Computed values

HISS predicts that the (110) surface of Ba5Ga2Bi5 [C2/m] (13.4 Å film) has a workfunction of 3.14 eV.